β-Ga2O3, Be_Ga center, q = -1, 4-coordinate Ga site, point group Cs by r2SCAN meta-GGA => mean distance from Be to 3 O neighbours (for the defect's Be) 1.659 Å, net spin moment 0 μB